TaV2C3 (space group P-6m2), same cell size and shape as TaNb2C3; r2SCAN; N(E) within ~0.4 eV of E_F 0.630 states/eV per atom
MgHfO3 (space group I4/mcm); r2SCAN; conduction-band effective mass 0.35 mₑ
Fe2PdMn (space group P3m1); PBEsol (remark: not the ground state; doubtful); N(E) within ~0.2 eV of E_F 1.250 states/eV per atom; Fermi velocity averaged over the Fermi surface 2.698 10⁵ m/s; spin polarization near the Fermi level -5.87 %; highest spin magnetic moment among all atomic sites 2.020 μB
ZrPtS4, sheet, +2% uniaxial strain in its plane, at right angles to a shortest lattice vector; PBEsol; CBM depth below vacuum 5.2 eV
TiMoRh3Co3 (space group P-4m2); revTPSS; N(E) within ~0.2 eV of E_F 0.686 states/eV per atom
Na2TaNbO6 (space group C2); SevenNet-l3i5 (machine-learned potential); volume 14 Å^3/atom
Ta2Nb3N5 (space group P-6m2); PBEsol; formation energy per atom -1.4 eV atom⁻¹
RbBr (space group Pm-3m), (001) in-plane biaxial strain of -2%; LDA; density 4.528 g/cm^3; mean NN distance 3.403 Å; shortest center-to-vertex distance in the Rb coordination polyhedron 3.403 Å; maximum distance from Rb to its first-shell neighbors 3.403 Å; (001) out-of-plane strain 1.147 % [experiment: unstrained RbBr (NaCl structure, Fm-3m): density 3.349 g/cm³ (298 K, X-ray density, X-ray diffraction)]